| compound | symmetry | system | method | remark | result |
|---|---|---|---|---|---|
| polar orthorhombic hafnium dioxide | Pca2_1 | Sn_Hf | r2SCAN with HSE06 band edges | the host's gap may be too narrow; the carriers probably lie mostly on the host's atoms | (0/-2) transition level above the valence band 4.39 eV; (0/-2) transition level below the conduction band 1.69 eV |
| 3C-silicon carbide | - | Zn_Si, ground-state structure at each charge state q | DFT-r2SCAN | not checked against measurements | (-1/-2) double acceptor level above the valence band 1.06 eV; pressure coefficient of the (-1/-2) charge transition level with respect to the valence band edge 3 meV/GPa; pressure coefficient of the depth of the (-1/-2) charge transition level below the conduction band edge -6 meV/GPa |